DFT results

| Compound | Symmetry | System | Functional | Remark | Result | experiment |
|---|---|---|---|---|---|---|
| Sr₂Ag₄In₃Al | P4̄m2 | neutral vacant Sr site (Va_Sr), 30-atom cell | DFT-PBEsol | - | DOS within ~0.4 eV of EF 0.488 states/eV per atom | - |
| Ti₂Ir₃Pt₃ | Pmmm | neutral Ir-on-Pt antisite defect (Ir_Pt) (next to 6 Ir, 2 Pt and 4 Ti), 32-atom cell | DFT-PBEsol | - | DOS within ~0.4 eV of EF 0.458 states/eV per atom | - |
| WSi₄C₅ | R3m | neutral W self-interstitial (Wᵢ), 40-atom cell | DFT (r2SCAN) | - | DOS within ~0.4 eV of EF 0.150 states/eV per atom | - |
| RhIn₂S₄ | Imma | Cl substituting for S (Cl_S) (next to 3 In and 1 Rh), 1 in 16 | DFT-PBEsol | - | DOS within ~0.4 eV of EF 0.223 states/eV per atom | - |
| AuCu₂GeTe₄ | I4̄2m | neutral Ge self-interstitial (Geᵢ), 32-atom cell | DFT (r2SCAN) | - | DOS within ~0.4 eV of EF 0.291 states/eV per atom | - |
| TaMnGe | P6̄2m | Zr substituting for Ta (Zr_Ta), 1 in 9 | DFT-PBEsol | doubtful | DOS within ~0.4 eV of EF 0.624 states/eV per atom; spin polarization P close to the Fermi level 4.74 %; net spin magnetisation per cell 2.276 Bohr magnetons; largest on-site spin moment 1.765 Bohr magnetons | - |
| Ta₂CuAl₅ | P4/mmm | - | WC | - | DOS within ~0.4 eV of EF 0.536 states/eV per atom | - |
| Ti₂In₅ | P4/mbm | Zr substituting for Ti (Zr_Ti), 12.5% Zr | SCAN+rVV10 | - | DOS within ~0.4 eV of EF 0.611 states/eV per atom | - |
| Nb₃Mo₉S₆As₂Se₁₆ | P31m | close pair | DFT (r2SCAN) | - | DOS within ~0.4 eV of EF 0.370 states/eV per atom | - |
| MgZnGa₆ | P4/mmm | neutral vacant Ga site (Va_Ga) (next to 8 Ga and 4 Mg), 32-atom cell | hybrid DFT (HSE06) | - | DOS within ~0.4 eV of EF 0.340 states/eV per atom | - |
| Y₂Pt₃NiGe₄ | C222 | Ga substituting for Ge (Ga_Ge) (site 2 of 3), 1 in 12 | DFT-PBEsol | - | DOS within ~0.4 eV of EF 0.546 states/eV per atom | - |
| Fe₅Si₃ | P6₃/mcm | - | DFT (LDA) | - | DOS within ~0.4 eV of EF 0.956 states/eV per atom; spin polarization P close to the Fermi level -40.80 %; largest on-site spin moment 1.776 Bohr magnetons | ordered moment = 1.55 μB (D8_8 (Mn5Si3 type), for Fe, 0 K, 6g site) |
| Sc₃RuGa₂Al₃ | P31m | Cd substituting for Ga (Cd_Ga), 1 in 6 | optB88-vdW | - | DOS within ~0.4 eV of EF 0.605 states/eV per atom | - |
| PuReB₂ | Pnma | - | BEEF-vdW | - | DOS within ~0.4 eV of EF 1.369 states/eV per atom; largest on-site spin moment 4.573 Bohr magnetons | - |
| TaMoSi₂C₄ | P3m1 | - | HSEsol | - | DOS within ~0.4 eV of EF 0.290 states/eV per atom | - |
| HfRhAl | Pnma | - | r2SCAN+SOC | - | DOS within ~0.4 eV of EF 0.466 states/eV per atom | - |